Compound & Case & Functional & Remark & Segregation energy from the same sort of site in bulk NiSi (negative if bound) (most stable site) [eV] \\
\hline
B replacing Si at a (111) twin boundary in NiSi (MnP-type) & solute coverage 0.88 atoms/nm² & r2SCAN meta-GGA & not checked against measurements & -0.51 \\